When YZn2Ge2 [I4/mmm] is calculated with r2SCAN, the integrated solar absorptance A<sub>sol</sub> of an optically flat surface is 38 %, the localized surface plasmon resonance quality factor −ε<sub>1</sub>/ε<sub>2</sub> at 800 nm is 0.16, the reflectance at 800 nm is 56 %, the visible light transmittance of a film 10 nm thick is 20 % and the difference in reflectivity between polarization directions at a wavelength of 800 nm is 31 points.
We ran PBEsol on tetragonal ZrNi<sub>2</sub>Pt [I4/mmm, #139] and found that its resistivity of a square wire of width 8 nm at 300 K is 32.3 μΩ·cm.
When rhombohedral ScHfTi<sub>2</sub>N<sub>4</sub> [R3m, #160] is calculated with r2SCAN, the volume is 10.4 Å³ per atom.
We ran HSE06 on orthorhombic LuCuS<sub>2</sub> [Pnma, #62] and found that its calculated minimum direct band gap is 2.83 eV, its crystal density is 6.24 g/cm^3 and its E<sub>hull</sub> (compound itself excluded from the hull) is -16 meV atom⁻¹.